Calculated properties

r2SCAN predicts that a (010) slab of Nb3TiO8 (space group Cmmm, orthorhombic) (t_film = 6.9 Å) has an electron work function of 3.97 eV.

PBE gives a (110) slab of CsRb (space group Pm-3m, cubic) (t_film = 8.1 Å) an electron work function of 2.11 eV.

In the lab, the (111) surface of Au (Fm-3m) shows a work function of 5.3 eV (single crystal, (111) face). PBEsol predicts that a (111) slab of face-centered cubic Au (t_film = 11.8 Å) has an electron work function of 5.29 eV.

vdW-DF2 gives a (10-10)-oriented slab of Sr (≈7 Å thick, Sr → Ba substitution at the outermost Sr sites) an electron work function of 0.89 eV.

When the (001) surface of Fe (Im-3m) is measured, the work function is 4.4 eV ((001) face, approximate value). r2SCAN predicts that the (001) surface of bcc Fe (space group Im-3m) (12.7 Å film) has an electron work function of 3.74 eV.

PBE gives In substituting for Sn (next to 1 S and 5 Se) in a sheet of Sn2PtSSe5 (25% In) (remark: doubtful) an electron work function of 5.81 eV.

PBEsol gives the (100) surface of SnBi (space group I-4m2) (12.4 Å film) an electron work function of 3.98 eV.

r2SCAN+rVV10 gives the (110) surface of CoRu (space group P4/mmm) (7.2 Å film) (remark: doubtful) an electron work function of 4.71 eV.

PBEsol gives a (110) slab of Ti2ZnSn (space group Pmmm, orthorhombic) (t_film = 11.8 Å) an electron work function of 4.27 eV.

r2SCAN predicts that a (010) film of TaTiSi2 (about 10 Å thick (on the ordered crystal's own axes), with Hf for the outermost Ta) has an electron work function of 3.84 eV.

LDA gives a (0001) slab of Ag2In3 (space group P-3m1, trigonal) (t_film = 17.5 Å) an electron work function of 4.48 eV.

r2SCAN+rVV10 gives the (001) surface of HfNi4As2 (space group P42/mnm) (5.6 Å film) an electron work function of 4.63 eV.

LAK predicts that a (100) slab of Ru2GaP (space group P21, monoclinic) (t_film = 4.8 Å) has an electron work function of 4.58 eV.

PBEsol gives a (11-20) slab of NiHg2CdPb2 (space group R-3m, rhombohedral) (t_film = 4.6 Å) an electron work function of 4.11 eV.

As measured, the (111) surface of Ni (Fm-3m) has a work function of 5.22 eV (fcc, single crystal, (111) face, thermionic emission). PBE gives a (111) slab of Ni (space group Fm-3m, cubic) (t_film = 5.9 Å) an electron work function of 4.98 eV.

r2SCAN gives a (010) slab of BaN2 (space group C2/c, monoclinic) (t_film = 8.7 Å) an electron work function of 1.63 eV.